Q: What does DFT (r2SCAN) give for SrRh2Ge (Cmcm)?
A: The unscreened plasma energy of the conduction electrons is 1.90 eV, the lowest bare plasma energy over all polarisations is 1.50 eV, the lowest bulk plasmon energy is 12.40 eV, the plasmonic figure of merit −ε′/ε″ at 633 nm is 0.03, the total solar absorptance of an opaque surface is 46 % and the visible light transmittance of a 10 nm film is 33 %.

Task: estimate the DFT (r2SCAN) result for hexagonal HoMg₂Cu₉ (P6₃/mmc).
Answer: unscreened plasma energy of the conduction electrons 4.65 eV, lowest bare plasma energy over all polarisations 3.66 eV, lowest bulk plasmon energy 10.10 eV, plasmonic figure of merit −ε′/ε″ at 633 nm 1.6, total solar absorptance of an opaque surface 22 % and visible light transmittance of a 10 nm film 38 %

Task: estimate the DFT (r2SCAN) result for La2PdZn3 (Pmm2).
Answer: unscreened plasma energy of the conduction electrons 3.64 eV, lowest bare plasma energy over all polarisations 3.04 eV, lowest bulk plasmon energy 11.82 eV, plasmonic figure of merit −ε′/ε″ at 633 nm 0.86, total solar absorptance of an opaque surface 33 % and visible light transmittance of a 10 nm film 36 %

Q: What does DFT (r2SCAN) give for tetragonal Pt₅Ag₂ZnB₂ (P4/mbm)?
A: The unscreened plasma energy of the conduction electrons is 4.44 eV, the lowest bare plasma energy over all polarisations is 3.92 eV, the lowest bulk plasmon energy is 15.61 eV, the plasmonic figure of merit −ε′/ε″ at 633 nm is 0.26, the total solar absorptance of an opaque surface is 39 % and the visible light transmittance of a 10 nm film is 28 %.

Q: What does DFT (r2SCAN) give for Ca3Pd2Ag4 (C2/m)?
A: The unscreened plasma energy of the conduction electrons is 4.47 eV, the lowest bare plasma energy over all polarisations is 4.10 eV, the lowest bulk plasmon energy is 8.31 eV, the plasmonic figure of merit −ε′/ε″ at 633 nm is 1.0, the total solar absorptance of an opaque surface is 34 % and the visible light transmittance of a 10 nm film is 48 %.

Task: estimate the DFT (r2SCAN) result for orthorhombic SrAuGa (Imm2).
Answer: unscreened plasma energy of the conduction electrons 3.71 eV, lowest bare plasma energy over all polarisations 2.19 eV, lowest bulk plasmon energy 11.36 eV, plasmonic figure of merit −ε′/ε″ at 633 nm 0.07, total solar absorptance of an opaque surface 43 % and visible light transmittance of a 10 nm film 24 %

Q: What does DFT (r2SCAN) give for cubic CaYCuAg (F4̄3m)?
A: The unscreened plasma energy of the conduction electrons is 5.55 eV, the lowest bulk plasmon energy is 11.02 eV, the plasmonic figure of merit −ε′/ε″ at 633 nm is 0.28, the total solar absorptance of an opaque surface is 35 %, the visible light transmittance of a 10 nm film is 49 % and the mean interband ε″ (800–2500 nm) is 14.

Q: What does DFT (r2SCAN) give for tetragonal ScNiAu₂ (I4̄m2)?
A: The unscreened plasma energy of the conduction electrons is 4.43 eV, the lowest bare plasma energy over all polarisations is 4.23 eV, the lowest bulk plasmon energy is 10.46 eV, the total solar absorptance of an opaque surface is 46 %, the visible light transmittance of a 10 nm film is 18 % and the width of the photon-energy range with hyperbolic dispersion is 0.00 eV.

Task: estimate the DFT (r2SCAN) result for CaCoNiB2 (I-4m2).
Answer: unscreened plasma energy of the conduction electrons 4.11 eV, lowest bare plasma energy over all polarisations 3.80 eV, lowest bulk plasmon energy 11.99 eV, plasmonic figure of merit −ε′/ε″ at 633 nm 0.10, total solar absorptance of an opaque surface 49 % and visible light transmittance of a 10 nm film 34 %

Task: estimate the DFT (r2SCAN) result for hexagonal Sc₄GaC₂Sb (P6̄m2).
Answer: unscreened plasma energy of the conduction electrons 4.50 eV, lowest bare plasma energy over all polarisations 0.41 eV, lowest bulk plasmon energy 14.03 eV, plasmonic figure of merit −ε′/ε″ at 633 nm 0.10, total solar absorptance of an opaque surface 46 % and visible light transmittance of a 10 nm film 36 %

Task: estimate the DFT (r2SCAN) result for AuGaSn2 (R3m).
Answer: unscreened plasma energy of the conduction electrons 7.76 eV, lowest bare plasma energy over all polarisations 7.37 eV, lowest bulk plasmon energy 12.67 eV, plasmonic figure of merit −ε′/ε″ at 633 nm 1.1, total solar absorptance of an opaque surface 21 % and visible light transmittance of a 10 nm film 19 %

Task: estimate the DFT (r2SCAN) result for rhombohedral Sr₂Pd₆SnP (R3̄m).
Answer: unscreened plasma energy of the conduction electrons 3.02 eV, lowest bare plasma energy over all polarisations 2.45 eV, lowest bulk plasmon energy 10.25 eV, total solar absorptance of an opaque surface 47 %, visible light transmittance of a 10 nm film 31 % and width of the photon-energy range with hyperbolic dispersion 0.00 eV

Q: What does DFT (r2SCAN) give for tetragonal Ti₂IrPt (P4/mmm)?
A: The unscreened plasma energy of the conduction electrons is 4.66 eV, the lowest bare plasma energy over all polarisations is 3.75 eV, the lowest bulk plasmon energy is 12.41 eV, the total solar absorptance of an opaque surface is 41 %, the visible light transmittance of a 10 nm film is 19 % and the width of the photon-energy range with hyperbolic dispersion is 0.00 eV.

Q: What does DFT (r2SCAN) give for hexagonal Zr₄InSbN₂ (P6̄m2)?
A: The unscreened plasma energy of the conduction electrons is 3.69 eV, the lowest bare plasma energy over all polarisations is 2.34 eV, the lowest bulk plasmon energy is 14.64 eV, the plasmonic figure of merit −ε′/ε″ at 633 nm is 0.04, the total solar absorptance of an opaque surface is 42 % and the visible light transmittance of a 10 nm film is 22 %.

Task: estimate the DFT (r2SCAN) result for monoclinic Mg₂Zn₂Al₃ (C2/m).
Answer: unscreened plasma energy of the conduction electrons 7.76 eV, lowest bare plasma energy over all polarisations 6.28 eV, lowest bulk plasmon energy 13.41 eV, plasmonic figure of merit −ε′/ε″ at 633 nm 0.72, total solar absorptance of an opaque surface 19 % and visible light transmittance of a 10 nm film 11 %

Q: What does r²SCAN+rVV10 give for Sc3In2Se6 (C2/m)?
A: The unscreened plasma energy of the conduction electrons is 2.24 eV, the lowest bare plasma energy over all polarisations is 1.72 eV, the lowest bulk plasmon energy is 10.19 eV, the total solar absorptance of an opaque surface is 68 %, the visible light transmittance of a 10 nm film is 50 % and the width of the photon-energy range with hyperbolic dispersion is 0.00 eV.

Q: What does DFT (r2SCAN) give for SrAu5Zn2 (Immm)?
A: The unscreened plasma energy of the conduction electrons is 5.51 eV, the lowest bare plasma energy over all polarisations is 4.71 eV, the lowest bulk plasmon energy is 11.09 eV, the plasmonic figure of merit −ε′/ε″ at 633 nm is 1.1, the total solar absorptance of an opaque surface is 26 % and the visible light transmittance of a 10 nm film is 31 %.

Task: estimate the DFT (r2SCAN) result for tetragonal MoCrGa (I4mm).
Answer: unscreened plasma energy of the conduction electrons 2.04 eV, lowest bare plasma energy over all polarisations 1.51 eV, lowest bulk plasmon energy 19.79 eV, total solar absorptance of an opaque surface 45 %, visible light transmittance of a 10 nm film 15 % and width of the photon-energy range with hyperbolic dispersion 0.00 eV

Task: estimate the DFT (r2SCAN) result for rhombohedral La₃Ni₈Cu (R3m).
Answer: unscreened plasma energy of the conduction electrons 1.86 eV, lowest bare plasma energy over all polarisations 1.69 eV, lowest bulk plasmon energy 11.48 eV, total solar absorptance of an opaque surface 41 %, visible light transmittance of a 10 nm film 20 % and width of the photon-energy range with hyperbolic dispersion 0.00 eV

Task: estimate the DFT (r2SCAN) result for WMoRu6 (P-6m2).
Answer: unscreened plasma energy of the conduction electrons 5.83 eV, lowest bare plasma energy over all polarisations 5.09 eV, lowest bulk plasmon energy 11.06 eV, total solar absorptance of an opaque surface 32 %, visible light transmittance of a 10 nm film 9 % and width of the photon-energy range with hyperbolic dispersion 0.00 eV

Q: What does DFT (r2SCAN) give for monoclinic Rh₃Zn (C2/m)?
A: The unscreened plasma energy of the conduction electrons is 5.76 eV, the lowest bare plasma energy over all polarisations is 3.72 eV, the lowest bulk plasmon energy is 23.62 eV, the plasmonic figure of merit −ε′/ε″ at 633 nm is 0.56, the total solar absorptance of an opaque surface is 26 % and the visible light transmittance of a 10 nm film is 14 %.

Q: What does DFT (r2SCAN) give for cubic CuAuSb (F4̄3m)?
A: The unscreened plasma energy of the conduction electrons is 7.83 eV, the lowest bulk plasmon energy is 13.21 eV, the total solar absorptance of an opaque surface is 28 %, the visible light transmittance of a 10 nm film is 12 % and the mean interband ε″ (800–2500 nm) is 17.

Q: What does DFT (r2SCAN) give for tetragonal Ni₆AlAs (P4/mmm)?
A: The unscreened plasma energy of the conduction electrons is 2.29 eV, the lowest bare plasma energy over all polarisations is 2.22 eV, the lowest bulk plasmon energy is 19.21 eV, the plasmonic figure of merit −ε′/ε″ at 633 nm is 0.43, the total solar absorptance of an opaque surface is 35 % and the visible light transmittance of a 10 nm film is 19 %.

Task: estimate the DFT (r2SCAN) result for tetragonal Pd₇AgTe₂ (I4/mmm).
Answer: unscreened plasma energy of the conduction electrons 4.23 eV, lowest bare plasma energy over all polarisations 3.75 eV, plasmonic figure of merit −ε′/ε″ at 633 nm 0.20, total solar absorptance of an opaque surface 37 %, visible light transmittance of a 10 nm film 23 % and width of the photon-energy range with hyperbolic dispersion 0.00 eV